Calculated properties

Q: What does r2SCAN+rVV10 give for LiBaBiTe (I4/mmm)?
A: The mass density is 6.30 g cm⁻³, the decomposition energy (negative if stable) is -11 meV atom⁻¹, the cohesive energy is 3.52 eV per atom and the total DOS at the Fermi energy is 0.13 per eV per atom.

Q: What does r2SCAN+rVV10 give for trigonal Zr₂MgCF₄ (P3̄m1)?
A: The mass density is 4.84 g cm⁻³, the decomposition energy (negative if stable) is 77 meV atom⁻¹, the cohesive energy is 6.06 eV per atom and the total DOS at the Fermi energy is 0.16 per eV per atom.

Task: estimate the r2SCAN+rVV10 result for rhombohedral CoTe₂ (cobalt ditelluride) (R3̄m).
Answer: mass density 7.57 g cm⁻³, decomposition energy (negative if stable) 37 meV atom⁻¹, cohesive energy 3.49 eV per atom and total DOS at the Fermi energy 0.45 per eV per atom
Measurements on CoTe2 (marcasite, Pnnm) find a density of 8 g/cm³ (from X-ray cell) and a cohesive energy of 3.1 eV per atom (atomization enthalpy at 298 K, emf cell).

Task: estimate the r2SCAN meta-GGA result for hexagonal Hg₂Y (P6/mmm).
Answer: mass density 11.38 g cm⁻³, decomposition energy (negative if stable) 8 meV atom⁻¹, cohesive energy 2.18 eV per atom and total DOS at the Fermi energy 0.52 per eV per atom

Q: What does DFT (PBEsol) give for CaRe2Si2 (I4/mmm)?
A: The mass density is 9.16 g cm⁻³ and the total DOS at the Fermi energy is 0.63 per eV per atom.

Task: estimate the r2SCAN+rVV10 result for rhombohedral Rh₃Pr₂Ge (R3̄m).
Answer: mass density 9.90 g cm⁻³, decomposition energy (negative if stable) -1 meV atom⁻¹ and total DOS at the Fermi energy 0.52 per eV per atom

Task: estimate the r2SCAN+D4 result for 3R-gallium selenide.
Answer: mass density 5.01 g cm⁻³ and decomposition energy (negative if stable) -92 meV atom⁻¹
When GaSe (hexagonal, P63/mmc) is measured, the density is 5.03 g/cm³.

Task: estimate the DFT (PBEsol) result for La5Ru2Bi (I4/mcm).
Answer: mass density 8.26 g cm⁻³ and total DOS at the Fermi energy 1.00 per eV per atom

Task: estimate the r2SCAN meta-GGA result for orthorhombic Th₂CoN₃ (Immm).
Answer: mass density 11.10 g cm⁻³, decomposition energy (negative if stable) -1 meV atom⁻¹, cohesive energy 6.60 eV per atom and total DOS at the Fermi energy 0.20 per eV per atom

Task: estimate the r2SCAN meta-GGA result for Li6Ir7Al16 (Fm-3m).
Answer: mass density 6.74 g cm⁻³, decomposition energy (negative if stable) -15 meV atom⁻¹, cohesive energy 4.80 eV per atom and total DOS at the Fermi energy 0.32 per eV per atom

Q: What does r2SCAN meta-GGA give for tetragonal ZrK₂GeSe₄ (I4̄2m)?
A: The mass density is 3.89 g cm⁻³, the decomposition energy (negative if stable) is 116 meV atom⁻¹ and the cohesive energy is 3.84 eV per atom.

Q: What does r2SCAN+rVV10 give for monoclinic TlCs₂SbI₆ (C2/m)?
A: The mass density is 4.74 g cm⁻³, the decomposition energy (negative if stable) is 33 meV atom⁻¹ and the cohesive energy is 2.56 eV per atom.

Task: estimate the r2SCAN meta-GGA result for ScMo3C4 (Pm-3m).
Answer: mass density 7.46 g cm⁻³, cohesive energy 6.57 eV per atom and total DOS at the Fermi energy 0.403 per eV per atom

Q: What does r2SCAN+rVV10 give for monoclinic NaAsS₂ (Pm)?
A: The mass density is 3.06 g cm⁻³, the decomposition energy (negative if stable) is 33 meV atom⁻¹ and the cohesive energy is 3.27 eV per atom.
As measured, NaAsS2 (monoclinic, P21/c) has a density of 2.86 g/cm³ (directly measured density).

Q: What does r2SCAN meta-GGA give for BeP2N4 (R-3)?
A: The mass density is 3.25 g cm⁻³, the decomposition energy (negative if stable) is -111 meV atom⁻¹ and the cohesive energy is 5.10 eV per atom.

Task: estimate the r2SCAN+rVV10 result for Si4Se3 (R-3).
Answer: mass density 3.43 g cm⁻³, decomposition energy (negative if stable) 39 meV atom⁻¹ and cohesive energy 4.19 eV per atom